{"formula": "TaC", "sg": "Fm-3m", "case": "interstitial S, most stable site, S takes a site of C and pushes that atom out, S next to 1 C and 6 Ta, host C displaced off the lattice sites", "xc": "r2SCAN meta-GGA", "closest S-C contact [Å]": 2.36, "closest S-Ta contact [Å]": 2.42, "S–vacancy distance (vacancy on the nearest ideal C site) [Å]": 0.06}